First-principles data

| compound | symmetry | system | functional | remark | DOS near EF (about ±0.4 eV) [states/eV per atom] |
|---|---|---|---|---|---|
| C54 titanium disilicide | - | Al dopant on a Si site (Al_Si), under +1% of biaxial strain in the (001) plane, 1 in 24 | DFT (PBE) | - | 0.398 |
| TaWTe4 | P-6m2 | As dopant on a Te site (As_Te) (next to 3 W), 1 in 16 | DFT-LDA | doubtful: the average over energy may be far from the value at the Fermi level itself, and can even change the other way | 0.517 |
| Ti2SiGe | Pmmm | - | DFT (r2SCAN) | - | 0.569 |
| NbMo3C2N2 | P3m1 | S dopant on a N site (S_N) (next to 3 Mo and 3 Nb), under +1.2% of biaxial strain in the (0001) plane, 1 in 8 | DFT-LDA | - | 0.304 |
| MoAlB MAB phase | Cmcm | - | DFT (r2SCAN) | - | 0.208 |
| LuRu2Si2 | I4/mmm | - | optB88-vdW | - | 0.480 |
| TiMo3N4 | P-6m2 | neutral N vacancy (next to 3 Mo and 3 Ti), 32-atom cell | PW91 | - | 0.476 |
| Hf2ZrTi2N5 | C2/m | neutral antisite Hf on the Ti sublattice (Hf_Ti), 30-atom cell | DFT (r2SCAN) | - | 0.364 |